RbLiGeF6 (P312, trigonal) by r2SCAN+D3(BJ) -> volume per atom 15.3 Å3/atom
TaW2Nb (Pm) by HSE12s -> volume per atom 16.7 Å3/atom
K2MoOF5 (I4mm) by WC -> volume per atom 16.0 Å3/atom
K2AuCuSe2 (C2/m, monoclinic) by PET-OMat-S+D3(BJ) (machine-learned potential) -> volume per atom 29.8 Å3/atom
NbTaSi (I4/mmm, tetragonal) by r2SCAN+SOC -> volume per atom 16.7 Å3/atom
MgTiRhIn (F-43m, cubic) by HSE06 hybrid DFT -> volume per atom 16.4 Å3/atom
MgTi2W (P4/mmm) by N12 -> volume per atom 17.3 Å3/atom
Ta2Mo (P4/mmm, tetragonal) by EAM (force field) -> volume per atom 17.1 Å3/atom
Mg2Pd (I4/mmm) by GGA-PBEsol -> volume per atom 17.6 Å3/atom
Hf3TaP (Pm-3m, cubic) by HSE06 hybrid DFT -> volume per atom 21.7 Å3/atom
CdSiP2 chalcopyrite by PET-OMAD-S (machine-learned potential) -> volume per atom 20.9 Å3/atom
Ca2RhCuGa (Imm2, orthorhombic), at 0.5 GPa by PET-OMat-S (machine-learned potential) -> volume per atom 20.7 Å3/atom
Zn2Ga3AlO8 (R-3m, rhombohedral), -1.5% biaxial strain in the (0001) plane by GGA-PBEsol -> volume per atom 9.9 Å3/atom
Cd2Sn2BiAs3 (C2, monoclinic) by r2SCAN meta-GGA -> volume per atom 30.5 Å3/atom
YScIn2N4 (P4/mmm, tetragonal), +1.2% biaxial strain in the (001) plane by GGA-PBEsol -> volume per atom 12.9 Å3/atom
Ga7As4Sb3 (R3m, rhombohedral) by GAM -> volume per atom 27.7 Å3/atom
Sc4N3 (Pm-3m) by SCAN+rVV10 -> volume per atom 13.0 Å3/atom
tetragonal Heusler FeRh2Sb by HSE06 hybrid DFT -> volume per atom 14.9 Å3/atom
Zn2Mg2SeTe3 (R3m) by AM05 -> volume per atom 29.2 Å3/atom
Mn2CoGe (F-43m, cubic), -1.5% uniaxial strain along [001] by CHGNet 0.3.0 (machine-learned potential) -> volume per atom 11.8 Å3/atom
Au2In2BiSb (P-4m2, tetragonal), +1% biaxial strain in the (001) plane by r2SCAN meta-GGA -> volume per atom 26.0 Å3/atom
CsRbCdSnCl6 (R3, rhombohedral) by vdW-DF3-opt2 -> volume per atom 30.5 Å3/atom
In8SnPb (C2/m, monoclinic), -0.8% biaxial strain in the (010) plane by r2SCAN meta-GGA -> volume per atom 26.9 Å3/atom
PbHg3S2Te2 (Amm2, orthorhombic) by r2SCAN meta-GGA -> volume per atom 31.1 Å3/atom